First-principles data

With DFT (r2SCAN), we obtain for a P atom occupying an Al lattice site in Al8As7Sb [F-43m] (ordered alloy, 16e, local environment 3As+1Sb, average bond 2.49 Å) a Bader charge of the P atom in charge state +2 of -0.23 e, a Bader charge of the P atom in charge state +1 of -0.16 e and a Bader charge of the P atom in charge state 0 of -0.09 e.
With DFT (r2SCAN), we obtain for an In atom (bonded to 5 O and 1 H; to 5 O without the defect; 2.00 Å from the defect) at an O vacancy with one H 4.1 Å away (charge +1; as H on metal; the missing O was bonded to 4 In; the metals nearest to the vacant site are In at 2.2 Å, In at 2.3 Å, In at 2.5 Å, In at 2.7 Å and Zn at 2.9 Å) in amorphous In-Zn oxide (In:Zn = 5:1) (remark: such values missed their lab check, which had only other elements; a learned potential made the glass) a nuclear quadrupole interaction constant C_Q(¹¹⁵In) of -61 MHz and an EFG asymmetry parameter η of 0.88.
With LAK + defect scattering theory, we obtain for the rearranged defect originating from C_Al in Al5Mo [R-3c] (started at Al(12c)) (remark: not checked against measurements; a host atom left its site as it relaxed; another form has nearly the same energy) a Δρ_0,avg/c in the dilute limit of 53.6 μΩ cm per at.%.
Calculations on the reaction F* + H* → HF(g) (recombinative desorption) at facing atoms of two dimer rows (Si-F and Ge-H) on Si(001) 2x1 (rest of the surface covered with H) (simulation cell of area 2.36 nm²) with HSE06-D3(BJ)//r2SCAN+rVV10 (remark: r2SCAN+rVV10 missed its lab check on barriers; a state with two lone dangling bonds may have a lower, spin-polarized form) yield an energy barrier of 2.98 eV, a backward activation energy from the adsorbed product complex of 0.18 eV and an effective barrier with desorption included (largest climb from any state to a later one along the reaction path) of 2.98 eV.
Calculations on Sr on Zn's site in wurtzite ZnO [P63mc] (neutral) with PBEsol (partly with r2SCAN force constants) + T-matrix (remark: not checked against measurements) yield a lowest resonant phonon-scattering frequency, sharp or broad, from the scattering phase shifts of 1.8 THz.
With DFT (PBEsol), we obtain for the band of the N-H stretch of hydrogen-bonded NH2 bonded to Hf and Si (one mode per cell) at the reacting site after the step N-H* + Hf(NMe2)4 → N-Hf(NMe2)3* + HNMe2 on β-Si3N4(10-10) with 4.5 NH2 and 4.5 NH per nm² (1.3 nm² cell) (remark: the product may have lower forms) an average bond length for the stretching mode of 1.053 Å.
Calculations on interstitial Li in α-GeSe [Pnma] with DD-RSH-CAM (remark: this charge state isn't settled) yield a minimum Li–Se interatomic distance in charge state -1 of 2.41 Å.
Calculations on interstitial hydrogen close to the interface between pseudomorphic In0.5Ga0.5P and GaAs(001) (4.2 Å into GaAs from interface 1, bonded to 1 As + 1 Ga at charge +1 and to 1 Ga at charge -1) with hybrid DFT (HSE06) (remark: one site in one model; this method missed its lab check; includes rebonding) yield a ΔQ between the relaxed geometries of charge states +1 and -1 of 9.7 amu^½ Å.
Calculations on Ag on Ga's site in zinc-blende GaP [F-43m] (charge -2, atom: P with 3 Ga at 2.30 to 2.31 Å and 1 Ag at 2.43 Å, 2.4 Å from the defect) with r2SCAN ΔSCF (remark: such values missed their lab check, which had only other elements; one k-point can split like atoms by about 0.3 eV) yield a P 2p core-level binding energy shift from the defect-free crystal of -1.14 eV, an initial-state P 2p binding-energy shift with respect to the pristine crystal of -1.17 eV and a final-state relaxation contribution to the P 2p BE shift from the perfect-lattice value of 0.03 eV.
With PBE0-D3(BJ)/SMD//B3LYP-D4, we obtain for the aqueous hydrolysis of the silicon model compound Si(SiH3)F2-SiH3 at the Si-Si bond (extra explicit H2O: 6, medium: pure water, path: associative, not the lowest found) (remark: this method missed its lab check) a Gibbs free energy barrier at 25 °C (largest rise from the reactants or any preceding minimum) of 69.2 kJ/mol.
With ωB97X-D3(BJ), we obtain for the gas-phase reaction RuOF4 + HCOOH → RuO(HCOO)F3 + HF a newly formed Ru–O bond distance in product 1 of 2.10 Å, a Mayer bond order of the first product's new ruthenium–oxygen bond of 1.13, a Hirshfeld charge q(Ru) in the first product of 0.95 e, a H–F internuclear separation for the new bond in the second-listed product of 0.93 Å and a MBO(H–F) for the new bond in the second product of 0.97.
With RPBE//r2SCAN+rVV10, we obtain for the reaction O-H* + ZrCp(NMe2)3 → O-Zr(C5H5)(NMe2)2* + HNMe2 (first ligand exchange) on m-ZrO2(-111) carrying 2.3 terminal OH/nm², 2.3 bridging OH/nm² and 2.3 H2O/nm² (surface supercell of 1.33 nm²) (remark: r2SCAN+rVV10 missed its lab check on barriers; a lower path may exist) a barrier height referenced to the adsorbed state of 0.14 eV, a ΔE_TS with reactants at infinite separation as reference of 0.71 eV and a backward barrier from the adsorbed products of -0.30 eV.
With hybrid DFT (HSE06), we obtain for C-for-O substitution with extra H near the interface of a-SiO2 capping a-InGaZnO4 (model 2) (3.7 Å deep in a-InGaZnO4, measured from interface 1) (remark: one site in one model; one charge is only metastable; the glass itself may hold the carrier; includes a wider rearrangement of the stack; this method missed its lab check) an ε(+1/0) − E_VBM, a-InGaZnO4 of 2.77 eV.
Calculations on H2(ads) → 2 H(ads) on the Mo(321) surface with a preadsorbed PhEt coverage of 1.8 nm⁻² (1.67 nm² cell, PhEt: ethylbenzene) with RPBE//rev-vdW-DF2 (remark: not checked against measurements; it may split as it lands) yield a reaction energy relative to isolated adsorbed species, without coadsorbate interactions of -0.73 eV.
Calculations on interstitial Al in alpha-Al2O3 (total magnetic moment 0 μB for q = +1 and 1 μB for q = 0, metastable configuration at q = +1) with DD-r2SCAN (remark: a lower electronic state was found; such values missed their lab check) yield an E_rel (q = +1, from the q = 0 geometry) of 2.62 eV, a Huang-Rhys parameter for charge state +1, from the relaxed geometry of charge state 0 of 46, a ħΩ (charge +1, +1/0 configuration coordinate) of 53 meV, a ħΩ (charge 0, +1/0 configuration coordinate) of 54 meV and a full width at half maximum of the emission band at 0 K for hole capture at charge 0 of 0.74 eV.
Calculations on the etch step (*O)2Si(CH3)2 + HF(g) + H2O(g) → (*O)2SiF(CH3) + CH4(g) + H2O(g) (HF replacing CH3, with H2O as the proton's relay) on a-SiO2 with 4.1 Si-CH3 groups/nm² (reacting Si: initial d(Si-O) = 1.64, 1.65 Å, d(Si-C) = 1.84, 1.85 Å, 1.85 Å bond broken, 1.45 nm² supercell) with HSE06-D3(BJ)//r2SCAN+rVV10 (remark: not checked against measurements; one patch of a glass that a learned potential made; one site of one small amorphous model) yield a co-adsorption energy of the two reactant molecules (negative if bound) of -1.06 eV.
With rev-vdW-DF2, we obtain for the band of the W-Cl stretch of Cl bonded to W (one mode per cell) at the reacting site after the step WCl5 → WCl4* + Cl* on clean Ru(0001) surface (simulation cell of 1.0 nm²) (remark: other bonds also changed, which the equation doesn't show; the product may have lower forms) an average bond length for the stretching mode of 2.324 Å.
Calculations on a defect pair of a Sc atom occupying a Si lattice site and a Sc atom occupying a Si lattice site in 4H-CSi (Si_k–Si_k site pair, M(q = 0) = 0 μ_B, M(q = -1) = 1 μ_B, with the q = -1 state metastable) with HISS (remark: the spin is unsure; may be a broken-symmetry spin state; such barriers missed their lab check, and real ones can be far lower) yield a Marcus barrier for hole capture in charge state -1 of 0.04 eV.
Calculations on an N vacancy near the interface of SiO2 on GaN(1-100) (3.3 Å into the GaN from interface 1, at a site bonded to 4 Ga) with DFT (r2SCAN) (remark: one site in one model; a metastable level in HSE06; the same calculation in HSE06 missed its lab check) yield a trap energy E_T − E_V for the +3/+2 transition, with respect to the GaN valence band of 0.03 eV and a trap energy E_T − E_V for the +2/+1 transition, with respect to the GaN valence band of 0.01 eV.
With harmonic transition-state theory on RPBE//rev-vdW-DF2, we obtain for the reaction Co(CO)4* → Co(CO)3* + CO* on Al/Co-terminated CoAl(110) precovered with 4.4 CO per nm² (0.91 nm² cell) (remark: no saddle, as the path falls straight to the products; may be too fast, as any rise to the separated fragments isn't counted) a base-10 logarithm of the reaction probability per incident gas molecule at 300 °C, if not blocked by the layer of 0.0.
Calculations on the reaction SiH3N(CH3)2* → SiH2N(CH3)2* + H* on Co/Si-terminated CoSi(100) precovered with 3.4 CH2CHCH2 per nm² (1.17 nm² cell) with harmonic transition-state theory on optB88-vdW//rev-vdW-DF2 (remark: the same calculation in rev-vdW-DF2 missed its lab check on clean surfaces' barriers; an adsorbed state may be short-lived; it may split as it lands; the barrier may be too high, as the path starts above the reactants' lowest state; the layer rearranges into a higher form than its reference, and a lower one may exist; may be too fast, as any rise to the separated fragments isn't counted) yield a log₁₀ of the forward rate constant k_f (s⁻¹) at 200 °C of 8.1, a log₁₀ of the forward rate constant k_f (s⁻¹) at 300 °C of 8.9 and a log₁₀ of the forward rate constant k_f (s⁻¹) at 400 °C of 9.4.
With hybrid DFT (HSE06), we obtain for a Ti atom occupying a Zn lattice site in S3SeZn4 [P-43m] (chemically ordered alloy) (remark: this method missed its lab check on levels) a zero-phonon line energy E_ZPL for capture of a hole by the defect with charge 0 of 1.73 eV, a relaxation energy E_rel (hole capture, initial charge 0) of 0.33 eV, an average phonon energy for hole capture in charge state 0 of 34 meV, a lower bound on the Huang–Rhys factor S for hole capture in charge state 0 of 9.5, a classical barrier for nonradiative hole capture in charge state 0 of 1.51 eV and an E_em (radiative h⁺ capture, initial charge 0) of 1.40 eV.
With DFT (r2SCAN), we obtain for grain-boundary Pd in fcc Cu (Σ27 symmetric tilt, (115) plane, [1-10] axis) (1 solute atom per 1.00 nm²) (remark: only its sign was checked against measurements) a solute-induced change in the work of separation per solute atom in the Rice-Wang model, lowest-energy site on either fracture surface (negative = embrittling) of 0.09 eV and an areal change in separation energy caused by the solute, for the most favorable site on either fracture surface of 0.01 J/m2.
With hybrid DFT (HSE06), we obtain for interstitial hydrogen in amorphous indium gallium zinc oxide (In:Ga:Zn = 2:1:3) (averaged over 3 sites, each with 1 In neighbours) (remark: a learned potential made the glass; not checked against measurements; in r2SCAN it would probably ionise first at some sites) a lowest barrier for a single H hop between metal atoms, charge state -1 of 0.56 eV.